DFT results

- HfZr [P-6m2], (11-22) slab: r²SCAN surface energy 2.02 J/m²
- Co2Mn3O8 [Pmn21], gap: HSE06, wavelength: 589, thickness: 500: an independent-particle absorption spectrum (r2SCAN+U, shifted to HSE06's gap) calculated height of the onset of absorption above the band gap 0.08 eV, refractive index at 589 nm 2.78, birefringence at 589 nm 0.260
- Ca2Ni2Rh [Immm]: GGA-PBEsol phonon-limited resistivity at 300 K along the best direction 9.22 μΩ cm, ratio of the highest to the lowest resistivity by direction 5.12, phonon-limited resistivity at 77 K by Ziman's formula 2.10 μΩ cm, rise of the phonon-limited resistivity with temperature at 300 K 0.362 % per K, Drude lifetime of the electrons at 300 K 31.0 fs, plasma energy in PBEsol 3.42 eV
- Ba2PtGa [R3m]: r²SCAN contrast of the reflectance between polarisations at 633 nm 31 points, mean ε2 of the transitions between bands from 800 to 2500 nm 27.1, mean absorption of a small sphere in water from 700 to 1350 nm 7.8 μm² per μm³, mean absorption of a small sphere in water from 400 to 700 nm 36.2 μm² per μm³
- GaSiO3 [P-31m]: HSE volume 11.5 Å³ per atom
- HfTa6Mo5 [Immm]: r²SCAN logarithmic mean energy of the phonons that couple 15.3 meV, London penetration depth without defects in r2SCAN 42 nm, coherence length without defects in r2SCAN 554 nm, product of λ and the phonons' mean square energy in r2SCAN 156 meV²
- beta-PbO2: r²SCAN density 9.39 g/cm³, energy above competing phases -45 meV/atom, cohesive energy 3.80 eV/atom, states at Fermi level 0.04 per eV per atom [experiment: density = 9375 kg/m³, or 9.375 g/cm³ (tetragonal, 293 K), cohesive energy = 3.3235 eV per atom (tetragonal, 0 K)]
- La3InTe2 [C2/m]: r²SCAN net magnetic moment 0.00 μB per atom